Computed values

substitutional F at the O site in a-InGaZnO with In:Ga:Zn = 5:1:3, original O-site coordination: 1 Zn + 3 In at 2.06, 2.09, 2.12 and 2.46 Å, respectively
functional: HISS
remark: a learned potential made the glass; not checked against measurements; one site in one model
reaction energy E<sub>r</sub> for occupying the vacant O site from ½F<sub>2</sub> (charge state going from 0 to +1, electron chemical potential at the CBM, negative if downhill): -4.68 eV

[In(C<sub>2</sub>H<sub>3</sub>N<sub>3</sub>)(OH)(H<sub>2</sub>O)<sub>4</sub>]²⁺ in aqueous solution, octahedral, singlet, ligand bound by 1 ring N, protonated at ring N; ligand, in any protonation state: 1,2,4-triazole
functional: B3LYP-D4/C-PCM with no outer waters
highest harmonic frequency: 3806 1/cm

HN(CH<sub>3</sub>)<sub>2</sub> on the (0001) surface of ruthenium
functional: r2SCAN+rVV10//rev-vdW-DF2
remark: the same calculation in rev-vdW-DF2 missed its lab check
binding energy to the surface (negative if bound): -1.61 eV
formation energy referenced to gas-phase CH<sub>4</sub>, NH<sub>3</sub> and H<sub>2</sub>: 0.51 eV

amorphous indium gallium zinc oxide with an atomic ratio of In:Ga:Zn = 3:1:2, O atom (of a hydroxyl; neighbours In at 2.12 Å (which has 5 O), In at 2.14 Å (5 O); H at 0.981 Å; 0.98 Å from the defect) at interstitial H (charge +1; as a hydroxyl; nearest metals In at 2.6 Å, In at 2.7 Å, In at 2.7 Å, Zn at 2.9 Å and Ga at 3.0 Å)
functional: HSE06 on r2SCAN geometries
remark: such values missed their lab check; a learned potential made the glass; the structure isn't a minimum in HSE06
C_Q (e²qQ/h) of ¹⁷O: 6.69 MHz
EFG tensor asymmetry: 0.59

decomposition of CCCC* into 2 C2* over the Ru/Si-terminated (110) surface of RuSi in the CsCl structure
functional: RPBE//rev-vdW-DF2
remark: not checked against measurements; the surface itself rearranges
reaction energy at infinite separation of the adsorbed species: 0.16 eV

Si2ON2 (space group Cmc21), S on N's site
functional: r²SCAN
minimum S–Si interatomic distance in charge state -1: 2.06 angstrom
S dopant offset from the lattice site at q = -1: 2.00 angstrom
minimum S–Si interatomic distance in charge state -2: 2.23 angstrom
S dopant offset from the lattice site at q = -2: 1.80 angstrom
minimum S–Si interatomic distance in charge state -3: 2.26 angstrom
S dopant offset from the lattice site at q = -3: 2.11 angstrom

gas-phase dissociative ionization e⁻ + SiF3(NHtBu) → SiF2(NHtBu) + F⁺ + 2 e⁻
functional: PBE0-D3(BJ)//ωB97X-D3(BJ)
remark: not checked against measurements
thermochemical threshold at 0 K: 24.18 eV

β-Ga2O3 (C2/m) with Ti on 2.5% of the Ga sites (9.5×10²⁰ cm⁻³), periodic array of neutral dopants, site beside 6 O, at the undoped r2SCAN lattice, no spin-orbit coupling
functional: LAK on r2SCAN geometries
remark: not checked against measurements; dopant states pin the Fermi level, so the carrier count is an estimate
E<sub>F</sub> − E<sub>C</sub> (rigid-band approximation, undoped host at the same electron concentration): 0.123 eV
DOS(E<sub>F</sub>) of the pristine host under equivalent rigid-band electron doping: 3.6e+20 per eV per cm³

bare tungsten(110), (cyclopentadienyl)tris(dimethylamido)hafnium adsorbed on a full inhibitor layer of ethanethiol (bound by EtSH → C2H5S* + ½ H2; 6.1 per nm²), less one molecule per cell,, in-plane cell area 1.48 nm², pressure of the gas 10 Pa
functional: transition-state theory on optB88-vdW//r2SCAN+rVV10
remark: not checked against measurements; with estimated vibrations
common logarithm of the fraction of sites occupied by the intact molecule at equilibrium at 250 °C, disregarding reactions: -10.5

gas-phase dissociative electron attachment e⁻ + RuMeCl2 → RuCl2⁻ + CH3
functional: r2SCAN-D4//ωB97X-D3(BJ)
remark: not checked against measurements
thermochemical threshold at 0 K: -0.52 eV

gaseous ZrF2(OH)2, name: difluorodihydroxozirconium
functional: r2SCAN-D4//ωB97X-D3(BJ)
remark: not checked against measurements
vertical IE: 11.46 eV
adiabatic ionisation energy: 11.05 eV

quartz (SiO<sub>2</sub>) (space group P3<sub>2</sub>21, trigonal), Re atom occupying a Si lattice site, charge -1, spin 2, about C2 symmetry, nucleus: Re with 4 O at 1.95 to 1.98 Å, part of the defect and with the most spin
functional: DD-PBE0 on HSE06 geometries
remark: the ground state is unsure
Voronoi atomic spin population ρ: 3.233 electrons